{"formula": "BaY(BO3)2", "sg": "R-3", "xc": "r2SCAN", "ΔH_f [eV per atom]": -2.94}
{"formula": "Ba4Ru3NbO12", "sg": "R-3m, No. 166", "xc": "r2SCAN", "mean atoms-in-molecules (AIM) basin volume for Ba [Å³]": 21.9, "mean atoms-in-molecules (AIM) basin volume for Ru [Å³]": 10.6, "mean atoms-in-molecules (AIM) basin volume for Nb [Å³]": 9.0, "mean atoms-in-molecules (AIM) basin volume for O [Å³]": 12.2}
{"formula": "C16H24CoKO10", "sg": "R3, No. 146", "xc": "r²SCAN+rVV10", "conduction-band effective mass [m_e]": 34.00}
{"formula": "K2Co(HPO3)2·2H2O", "sg": "C2/m, No. 12", "xc": "r²SCAN+U", "magnetization M [μB per atom]": 0.00}
{"formula": "LaSnSbO6", "sg": "P312, No. 149", "xc": "r2SCAN", "energy offset between the first and second valence bands [eV]": 0.04}
{"formula": "SrAsH", "sg": "P21/m", "xc": "r2SCAN", "conduction-band effective mass [m_e]": 0.41}
{"formula": "InNb4O5F", "sg": "P4/mmm, No. 123", "xc": "r2SCAN", "In-site V_zz [×10²¹ V/m²]": -1.20, "η of the EFG at In": 0.00, "In NQCC (absolute value) [MHz]": 22.5, "highest NQR transition frequency for In [MHz]": 3.75, "F-site V_zz [×10²¹ V/m²]": 8.28, "η of the EFG at F": 0.00}
{"formula": "Ce2O2S", "sg": "P-3m1, No. 164", "xc": "r2SCAN", "density of states effective mass for electrons [m_e]": 2.1, "electron effective density of states (Nc) at 300 K [cm⁻³]": 7.9e+19, "separation between the lowest conduction band and the next one of the same spin [eV]": 0.41, "energy of the opposite-spin conduction band minimum above the CBM [eV]": 0.45, "hole eff. mass [m_e]": 5.8, "hole DOS mass m_dh [m_e]": 3.1}
{"formula": "NiZr2Se4", "sg": "Cm, No. 8", "xc": "HSE06", "calculated E_gap [eV]": 0.39}
{"formula": "Bi2InS4I", "sg": "C2/m", "xc": "r²SCAN+rVV10", "electron m* (∥ b) [m_e]": 0.21, "conduction-band effective mass at 6° from the a axis [m_e]": 0.44, "electron effective mass at 6° from the normal to the ab plane [m_e]": 0.77}
{"formula": "CaMg7Ni5", "sg": "Imm2, No. 44", "xc": "r2SCAN", "hyperbolic bandwidth [eV]": 0.00, "mean imaginary part of the interband dielectric function from 800 to 2500 nm": 37}
{"formula": "Pd5Ga2", "sg": "Pnma, No. 62", "xc": "r2SCAN", "R(450 nm) [%]": 57, "R(550 nm) [%]": 60, "R(633 nm) [%]": 61, "R(650 nm) [%]": 61}